Calculated properties

compound	space group	system	functional	remark	result
the gas-phase oxidative addition Rh(EtCp) + NH3 → RhH(EtCp)(NH2)	-	-	ωB97X-D3(BJ)	-	S(TS) − S(separated reactants) at 298 K and 1 bar on the triplet path -148.7 J/(mol K); zero-point component of ΔH‡ for the S = 1 pathway vs. separated reactants -5.7 kJ/mol
octafluorocyclobutane adsorbed on TiN(111), with a full layer of NH in the places of the next N	-	coverage 1.08 per nm², intact	vdW-DF2	not checked against measurements; an idealized termination	binding energy to the surface (negative if bound) -0.35 eV
hexagonal ZnO (P63mc) with Mo substituting for 2.78% of the Zn atoms (1.2×10²¹ cm⁻³)	-	periodic array of neutral dopants, at the undoped r2SCAN lattice, site symmetry 3m, no spin-orbit coupling	r2SCAN meta-GGA	not checked against measurements	EF − EC (undoped host with the same number of electrons in jellium) 1.691 eV
NF3 adsorbed on dried amorphous SiO2, with strained, exposed Si and 1.4 free OH per nm²	-	coverage 0.69 per nm², intact	r2SCAN+rVV10	one small patch, and a learned potential made the glass; the surface is metastable, as it has a lower form; at best metastable, as a reacted form is lower in r2SCAN+rVV10	net Bader charge of the adsorbate -0.02 e; vacuum-level change caused by the adsorbate 0.00 eV
diamond cubic Si	Fd-3m	Sb on Si's site next to a vacancy of Si, charge 0, spin 1/2, about Cs symmetry, nucleus: Si with 4 Si at 2.35 to 2.36 Å, 3.83 Å from the atom with the most spin, mean of 2 alike	PBEsol on HSE06 geometries	the ground state is unsure	site spin magnetisation (Voronoi-cell integration) 0.034 electrons
Si-doped t-ZrO2 (P42/nmc, 6.25% Si on cation sites)	-	clamped to the polar phase's (001) plane at -3% biaxial strain, in its own lowest orientation, one quasi-random Zr30Si2O64 cell	r2SCAN+rVV10	the tetragonal cell is distorted, and is tetragonal only on average	cell volume per cation 33.17 Å³; average in-plane stress (positive = tensile, negative = compressive) -5.5 GPa
gallium zinc oxide (amorphous, 1 Ga per 5 Zn)	-	Zn atom (neighbours O at 1.94, 1.95, 1.98 and 2.02 Å; nearest metal Zn at 2.90 Å; 4.73 Å from the defect) at an O vacancy holding one H (charge 0; as H on metal; the missing O was bonded to 1 Ga and 3 Zn; nearest metals Ga at 1.6 Å, Zn at 2.0 Å, Zn at 2.1 Å, Zn at 2.8 Å and Ga at 3.2 Å)	LAK on r2SCAN geometries	not checked against measurements; a learned potential made the glass; the isotropic part lacks core polarization; this form is never the stable one in HSE06	isotropic value of the ⁶⁷Zn hyperfine A tensor 7.8 MHz; smallest-magnitude principal value of the ⁶⁷Zn hyperfine tensor 7.2 MHz; intermediate-magnitude ⁶⁷Zn A-tensor principal component 7.3 MHz; ⁶⁷Zn hyperfine tensor eigenvalue of greatest magnitude 8.7 MHz
W in place of one Pd atom 2.3 Å below the Pd(111) surface	-	-	BEEF-vdW on rescaled rev-vdW-DF2 geometries	the same calculation in rev-vdW-DF2 missed its lab check on pure metals	substitution energy of W for Pd relative to bulk W and bulk Pd -1.33 eV; E_seg (vs. equivalent site 4.5 Å deep, negative when this site is preferred) -0.18 eV
the gas-phase reaction Mo(Me-amd)3 + NH3 → Mo(NH2)(Me-amd)2 + HMe-amd	-	Me-amd: N,N'-dimethylacetamidinato	r2SCAN-D4//PBE0-D3(BJ)	not checked against measurements; a ground state's spin is unsure	enthalpy of reaction at 298 K 99.5 kJ/mol
amorphous In-Ga oxide (In:Ga = 1:2)	-	Ga atom (bonded to 5 O at 1.89 to 1.99 Å), defect-free, quenched sample 1	r2SCAN meta-GGA	such values missed their lab check; a learned potential made the glass	⁷¹Ga quadrupole coupling constant (C_Q) 19.9 MHz; electric field gradient asymmetry parameter 0.38
cyclic CH2CH2CH2CH2CH2CH2CH2CH2 adsorbed on the Ru(0001) surface	-	-	detailed balance with unit sticking on r2SCAN+rVV10//rev-vdW-DF2	the same calculation in rev-vdW-DF2 missed its lab check on binding energies	log₁₀ of the desorption rate coefficient in s⁻¹ at 200 °C 4.8; log₁₀ of the desorption rate coefficient in s⁻¹ at 300 °C 6.9; log₁₀ of the desorption rate coefficient in s⁻¹ at 400 °C 8.3
CF3COOH over Mo(110) half covered by a (2×1) O adlayer in threefold hollows	-	coverage 0.89 per nm², intact	r2SCAN+rVV10	at best metastable, as a reacted form is lower in r2SCAN+rVV10	net Bader charge of the adsorbate -0.05 e; change in surface work function due to the adsorbate -0.24 eV
reaction Ti(C6H6)2(g) + 3 [Al(CH3)2Cl]2(g) + 9/2 H2(g) → Al3Ti(s) + 3 Al(CH3)Cl2(g) + 2 C6H6(g) + 9 CH4(g)	-	-	rev-vdW-DF2	this method missed its lab check, putting depositions too far uphill	reaction energy from total electronic energies -3.11 eV; free energy change of the reaction at 200 °C, 1 bar of each gas -5.82 eV; free energy change of the reaction at 300 °C, 1 bar of each gas -6.49 eV; free energy change of the reaction at 400 °C, 1 bar of each gas -7.12 eV
CuAu-I GaAlAs2	-	interstitial N (N_i), an ordered alloy	DD-RSH-CAM	a lower state may be missing; this method missed its lab check	(+1/0) defect level above the top of the valence band 0.14 eV; (+1/0) defect level below the bottom of the conduction band 1.90 eV; (0/−1) defect level above the top of the valence band 1.03 eV; (0/−1) defect level below the bottom of the conduction band 1.00 eV
gaseous ZrCl3(NC4H8)⁺	-	doublet, cation of: trichloro(pyrrolidino)zirconium	ωB97X-D3(BJ)	-	zirconium–chlorine distance (centre to ligand) 2.286 angstrom; r(Zr-N) 2.189 angstrom; smallest Cl–Zr–Cl bond angle 115 deg; widest Cl–Zr–Cl angle 116 deg; smallest angle between Zr–Cl and Zr–N bonds at the same Zr atom 102 deg; largest angle subtended at Zr by Cl and N 104 deg
polar Pca2₁ phase of HfO2 with 6.25 cat.% Ti	-	(111) film at +1% biaxial strain, one quasi-random Hf30Ti2O64 cell	r2SCAN+rVV10	-	Bader charge of Ti (average) 2.36 e; Bader charge of Hf (average) 2.73 e; Bader charge of O (average) -1.35 e
the gas-phase dissociative ionization e⁻ + SiF2(OiPr) → SiF2⁺ + OiPr + 2 e⁻	-	-	r2SCAN-D4//ωB97X-D3(BJ)	not checked against measurements	thermodynamic threshold energy at 0 K 13.51 eV
Sr/Ta co-substituted Pca2₁ ZrO2 (Sr on 3.12% of cation sites, Ta on 6.25% of cation sites)	-	stress-free, one quasi-random Zr29Ta2SrO64 cell, single domain, axis 1 the long one and 3 along the polarization as counted from fluorite	DFT (PBEsol)	not checked against measurements	stiffness coefficient C11 349 GPa; stiffness coefficient C22 363 GPa; stiffness coefficient C33 348 GPa; stiffness coefficient C23 123 GPa; stiffness coefficient C13 108 GPa; stiffness coefficient C12 141 GPa
I⁻ + TaI4⁺ ion-pair channel of gas-phase TaI5 under electron impact	-	-	B2GP-PLYP-D3(BJ)//ωB97X-D3(BJ)	not checked against measurements	thermodynamic threshold energy at 0 K 5.72 eV
uncharged aqueous species [Ti(C9H6NO)(OH)3(H2O)]	-	distorted octahedral, singlet, ligand bound by 1 phenolic O and 1 ring N; ligand, in any protonation state: 8-hydroxyquinolinate	B3LYP-D4/C-PCM with no outer waters	-	bond length r(O-H) at the H bearing the most positive charge 0.970 angstrom; E_ZPE 506.6 kJ/mol; Ti coordination number 6
gaseous MoMeF2	-	name: difluoro(methyl)molybdenum	ωB97X-D3(BJ)	-	charge on the Mo atom from Hirshfeld population analysis (HPA) 0.72 e; Hirshfeld charge of the methyl ligand -0.15 e; Hirshfeld charge on each F atom -0.29 e; Hirshfeld atomic spin population of molybdenum 2.76; net Hirshfeld spin population (α − β) on Me 0.07; Hirshfeld spin population on each F atom 0.08
CoSi2(111) without adsorbates, its outer trilayer consisting of one Co plane between two Si planes	-	F atom (bonded to Si of the surface; one of 3 alike) of reacted ClF3 (split into Cl (on Si) and 3 × F (on Si)), coverage 0.91 per nm²	PBEsol ΔSCF on r2SCAN+rVV10 geometries	its lab check passed, but had no case like this; other products may be lower	F 1s core-electron binding energy (CEBE) from EF on a scale anchored to one measured line 685.07 eV
amorphous indium gallium zinc oxide with an atomic ratio of In:Ga:Zn = 1:1:4	-	O atom (neighbours Ga at 1.90 Å (which has 4 O), Zn at 1.94 Å (4 O), Zn at 1.98 Å (3 O), Zn at 2.06 Å (4 O); 3.45 Å from the defect) at an O vacancy (charge 0; the missing O was bonded to 4 Zn; nearest metals Zn at 1.5 Å, Zn at 1.8 Å, Zn at 1.9 Å, Zn at 2.8 Å and Zn at 3.3 Å)	HSE06 ΔSCF on r2SCAN geometries	not checked against measurements; a learned potential made the glass	ΔEB(O 1s) with respect to the pristine-film O average 0.27 eV
amorphous InGaZnO4	-	Ga atom (with a share of the trapped electrons; neighbours O at 1.89, 1.89 and 1.91 Å; nearest metal Zn at 2.40 Å; 2.42 Å from the defect) at an O vacancy holding one H (charge -1; as H on metal; the missing O was bonded to 2 Ga and 2 Zn; nearest metals Zn at 2.0 Å, Ga at 2.0 Å, Zn at 2.0 Å, Ga at 2.4 Å and Zn at 3.3 Å)	HSE06 ΔSCF on r2SCAN geometries	not checked against measurements; a learned potential made the glass; metals trap two of the electrons, and in HSE06 such forms are almost never as stable as charge +1; without the cell's charged background, about 0.2 eV higher per unit of positive charge	ΔEB(Ga 2p) with respect to the pristine-film Ga average -0.59 eV
moly disilicide	-	step along [1-10] on the (110) surface, C11b structure, unreconstructed, one layer high, from the vicinal (1 1 -1) surface with terraces 7.8 Å wide, third lowest-energy edge termination in PBEsol at midway chemical potentials, whose least coordinated atom is Mo with 5 neighbours, with 1 fewer Si atom per period than the crystal and its terraces would have, for the Mo atom with 5 neighbours within 3.13 Å	DFT (PBEsol)	-	displacement u⊥ from the bulk lattice site (normal to the vicinal plane, positive outwards) -0.13 angstrom; average bond length change relative to bulk -3.9 %; occupied d-band center relative to the Fermi level -1.92 eV
a Ga dangling bond (backed by three N) near the interface of SiO2 on the polar faces of GaN	-	0.7 Å into the GaN from interface 1, the Ga face, (0001), of GaN against SiO2, total charge 0, reaction: Ga• + H2 → Ga-H + H	RPBE	one path at one site in one model; the released atom ends up bonded, not free; not checked against measurements	ETS − EIS 0.90 eV; energy of the transition state relative to the final state 0.02 eV; reaction energy (negative = exothermic) 0.88 eV
the gas-phase reaction ZnMe(SiMe3) → ZnMe + SiMe3	-	-	a collision-limit estimate on CCSD(T)//PBE0-D3(BJ)	not checked against measurements	log10(k∞,max/s⁻¹) at 200 °C -14.1; log10(k∞,max/s⁻¹) at 300 °C -8.5; log10(k∞,max/s⁻¹) at 400 °C -4.6
alpha-Al2O3	R-3c	Br on O's site, net spin 1 μB at charge +4 and 2 μB at charge +3, in a metastable form at charge +3	HSE06 hybrid DFT	it has rearranged away from the named sites; one charge is never the lowest (negative U); the spin is unsure; an unsure charge correction; such values missed their lab check	energy released on relaxing charge state +4 from the equilibrium geometry of charge state +3 to its own 2.11 eV; Huang–Rhys S of the final charge state +4 after a vertical transition at the geometry of charge state +3 40; effective harmonic phonon energy of the q = +4 potential energy curve in the +4/+3 configuration coordinate diagram 47 meV; energy released on relaxing charge state +3 from the equilibrium geometry of charge state +4 to its own 2.28 eV; Huang–Rhys S of the final charge state +3 after a vertical transition at the geometry of charge state +4 64; effective harmonic phonon energy of the q = +3 potential energy curve in the +4/+3 configuration coordinate diagram 31 meV
180° DW on (010) in o-HfO2 (Pca21)	-	with the tetragonal pattern kept and the polar layers shifted by half a cell, at -2% biaxial strain across the polar axis	r2SCAN+rVV10	-	mean Hf bond length inside a domain 2.125 angstrom; mean Hf bond length at the domain wall 2.158 angstrom; average bond distance around Hf in the transition state of domain-wall migration 2.205 angstrom
a free-standing (100) film of 6 cation layers cut from rutile (P42/mnm) SnO2	-	bare	r2SCAN+rVV10	not checked against measurements	ECoN in cation layer 1 from the surface (mean of both sides) 4.9; ECoN in cation layer 2 from the surface (mean of both sides) 6.0; ECoN in cation layer 3 from the surface (mean of both sides) 6.0
alpha-diarsenic tritelluride	-	W atom occupying an As lattice site (W_As), on the 4i site with 6 Te neighbours at a mean 2.87 Å	r2SCAN+rVV10	this charge state isn't settled	shortest W–As bond length, q = -1 2.61 angstrom; distance of the W atom from the lattice site, charge -1 0.58 angstrom
gas-phase reaction e + Nb(O)H2 → Nb(O)H + H⁺ + 2e	-	-	PBE0-D3(BJ)//ωB97X-D3(BJ)	not checked against measurements	thermodynamic threshold energy at 0 K 16.40 eV